First-principles data

## a-InGaZnO4, O atom (bonded to 1 In, 1 Ga and 2 Zn at 1.97 to 2.16 Å), quenched sample no. 7, free of defects
HSE06 on r²SCAN geometries results
remark: such values missed their lab check; a learned potential made the glass
quadrupole coupling C_Q of ¹⁷O: -2.04 MHz

## a-In–Ga–Zn–O with cation ratio In:Ga:Zn = 1:1:2, O atom (bonded to 2 In and 2 Zn at 1.97 to 2.18 Å), quenched sample no. 1, free of defects
r²SCAN with semicore states results
remark: such values missed their lab check; a learned potential made the glass
quadrupole coupling C_Q of ¹⁷O: -1.21 MHz

## a-In–Ga–Zn–O with cation ratio In:Ga:Zn = 3:1:2, O atom (bonded to 2 In, 1 Ga and 1 Zn at 1.88 to 2.19 Å), quenched sample no. 7, free of defects
LAK on r²SCAN geometries results
remark: such values missed their lab check; a learned potential made the glass
quadrupole coupling C_Q of ¹⁷O: 2.25 MHz

## a-In–Ga–Zn–O with cation ratio In:Ga:Zn = 1:2:1, O atom (bonded to 3 In and 1 Ga; 2.76 Å from the defect) at interstitial H (charge +1; as a hydroxyl; nearest metals Ga at 2.4 Å, Zn at 2.7 Å, In at 2.7 Å, Ga at 2.8 Å and In at 3.0 Å)
HSE06 on r²SCAN geometries results
remark: such values missed their lab check; a learned potential made the glass; the sign means little, as η is near 1
quadrupole coupling C_Q of ¹⁷O: -3.29 MHz

## indium gallium oxide (amorphous, 1 In per 2 Ga), O atom (bonded to 2 In and 1 Ga; 3.96 Å from the defect) at an O vacancy (charge +2; the missing O was bonded to 2 In and 1 Ga; nearest metals Ga at 2.1 Å, In at 2.4 Å, In at 2.7 Å, Ga at 3.0 Å and Ga at 3.4 Å)
HSE06 on r²SCAN geometries results
remark: such values missed their lab check; a learned potential made the glass
quadrupole coupling C_Q of ¹⁷O: 3.88 MHz

## indium zinc oxide (amorphous, 1 In per 3 Zn), O atom (bonded to 4 Zn at 1.89 to 1.96 Å), quenched sample no. 4, free of defects
r²SCAN with semicore states results
remark: such values missed their lab check; a learned potential made the glass
quadrupole coupling C_Q of ¹⁷O: -0.75 MHz

## a-In–Ga–Zn–O with cation ratio In:Ga:Zn = 5:1:6, O atom (bonded to 1 Ga and 3 Zn; 3.43 Å from the defect) at an O vacancy holding one H (charge +1; as H on metal; the missing O was bonded to 2 In and 2 Zn; nearest metals Zn at 2.0 Å, In at 2.2 Å, Zn at 2.2 Å, In at 2.3 Å and Ga at 3.7 Å)
LAK on r²SCAN geometries results
remark: such values missed their lab check; a learned potential made the glass
quadrupole coupling C_Q of ¹⁷O: -2.82 MHz

## indium zinc oxide (amorphous, 2 In per 1 Zn), O atom (bonded to 3 In; 3.88 Å from the defect) at an O vacancy holding one H (charge -1; as H on metal; the missing O was bonded to 3 In; nearest metals In at 2.0 Å, In at 2.0 Å, In at 2.2 Å, In at 3.3 Å and In at 3.8 Å)
LAK on r²SCAN geometries results
remark: such values missed their lab check; a learned potential made the glass; the structure isn't a minimum in HSE06; it may ionize in a larger cell; metals trap two of the electrons, and in HSE06 such forms are almost never as stable as charge +1; includes a lasting rearrangement of the glass
quadrupole coupling C_Q of ¹⁷O: 3.69 MHz

## amorphous In-Ga-Zn oxide (In:Ga:Zn = 2:1:1), O atom (bonded to 1 In, 1 Ga and 2 Zn at 1.89 to 2.14 Å), defect-free, quenched sample 7
LAK on r²SCAN geometries results
remark: such values missed their lab check; a learned potential made the glass
quadrupole coupling C_Q of ¹⁷O: 3.11 MHz

## amorphous In-Ga-Zn oxide (In:Ga:Zn = 4:2:3), O atom (bonded to 2 In and 1 Ga at 1.84 to 2.17 Å), defect-free, quenched sample 6
r²SCAN with semicore states results
remark: such values missed their lab check; a learned potential made the glass
quadrupole coupling C_Q of ¹⁷O: -3.63 MHz

## amorphous In-Ga oxide (In:Ga = 2:1), O atom (bonded to 3 In and 1 Ga at 1.82 to 2.46 Å), defect-free, quenched sample 1
LAK on r²SCAN geometries results
remark: such values missed their lab check; a learned potential made the glass
quadrupole coupling C_Q of ¹⁷O: 2.73 MHz

## a-In–Ga–Zn–O with cation ratio In:Ga:Zn = 4:1:1, O atom (bonded to 3 In; 3.01 Å from the defect) at an O vacancy holding one H (charge -1; as H on metal; the missing O was bonded to 3 In and 1 Zn; nearest metals Zn at 1.6 Å, In at 2.1 Å, In at 2.2 Å, In at 3.6 Å and In at 3.7 Å)
LAK on r²SCAN geometries results
remark: such values missed their lab check; a learned potential made the glass; it may ionize in a larger cell; metals trap two of the electrons, and in HSE06 such forms are almost never as stable as charge +1; includes a lasting rearrangement of the glass; the sign means little, as η is near 1
quadrupole coupling C_Q of ¹⁷O: 1.94 MHz

## a-Ga2O3, O atom (bonded to 3 Ga; 3.43 Å from the defect) at interstitial H (charge +1; as a hydroxyl; nearest metals Ga at 2.4 Å, Ga at 2.5 Å, Ga at 3.0 Å, Ga at 3.3 Å and Ga at 3.4 Å)
r2SCAN results
remark: such values missed their lab check; a learned potential made the glass
quadrupole coupling C_Q of ¹⁷O: 6.14 MHz
field-gradient asymmetry η: 0.39

## a-In–Ga–Zn–O with cation ratio In:Ga:Zn = 1:3:2, O atom (bonded to 2 Ga and 1 Zn; 3.00 Å from the defect) at an O vacancy holding one H (charge +1; as H on metal; the missing O was bonded to 3 Ga; nearest metals Ga at 1.7 Å, Ga at 1.9 Å, Ga at 2.0 Å, Zn at 3.5 Å and Zn at 3.5 Å)
HSE06 on r²SCAN geometries results
remark: such values missed their lab check; a learned potential made the glass
quadrupole coupling C_Q of ¹⁷O: 5.87 MHz

## a-In–Ga–Zn–O with cation ratio In:Ga:Zn = 1:1:4, O atom (bonded to 1 In and 3 Zn at 1.97 to 2.19 Å) (the higher in coupling of 2 such), quenched sample no. 2, free of defects
r²SCAN with semicore states results
remark: such values missed their lab check; a learned potential made the glass
quadrupole coupling C_Q of ¹⁷O: 2.74 MHz

## a-In–Ga–Zn–O with cation ratio In:Ga:Zn = 2:2:1, O atom (bonded to 1 In, 2 Ga and 1 Zn; 2.75 Å from the defect) at interstitial H (charge -1; as H on metal; nearest metals Ga at 1.6 Å, In at 2.7 Å, Zn at 2.8 Å, In at 3.1 Å and Ga at 3.5 Å)
HSE06 on r²SCAN geometries results
remark: such values missed their lab check; a learned potential made the glass; usually not the lowest form at this charge; includes a lasting rearrangement of the glass; the sign means little, as η is near 1
quadrupole coupling C_Q of ¹⁷O: -2.15 MHz

## a-In–Ga–Zn–O with cation ratio In:Ga:Zn = 10:1:1, O atom (bonded to 4 In; 2.93 Å from the defect) at interstitial H (charge -1; as a hydroxyl; nearest metals Zn at 2.3 Å, Ga at 2.4 Å, In at 2.6 Å, In at 2.6 Å and In at 2.9 Å)
LAK on r²SCAN geometries results
remark: such values missed their lab check; a learned potential made the glass; it may ionize in a larger cell; metals trap two of the electrons, and in HSE06 such forms are almost never as stable as charge +1; includes a lasting rearrangement of the glass
quadrupole coupling C_Q of ¹⁷O: -1.57 MHz

## indium zinc oxide (amorphous, 5 In per 1 Zn), O atom (bonded to 3 In; 3.64 Å from the defect) at an O vacancy holding one H (charge +1; as H on metal; the missing O was bonded to 4 In; nearest metals In at 2.0 Å, In at 2.2 Å, In at 2.8 Å, In at 3.0 Å and In at 3.6 Å)
HSE06 on r²SCAN geometries results
remark: such values missed their lab check; a learned potential made the glass
quadrupole coupling C_Q of ¹⁷O: 3.77 MHz

## a-In–Ga–Zn–O with cation ratio In:Ga:Zn = 5:1:3, O atom (bonded to 1 In and 3 Zn at 1.97 to 2.18 Å), quenched sample no. 3, free of defects
r2SCAN results
remark: such values missed their lab check; a learned potential made the glass
quadrupole coupling C_Q of ¹⁷O: -4.23 MHz
field-gradient asymmetry η: 0.81